DFT results

We ran PBEsol on NbCu$_{2}$ (space group Immm) (on the lattice of NbNi2) and found that its lowest optical phonon frequency at Γ (imaginary shown as negative) is 169.8 cm^-1.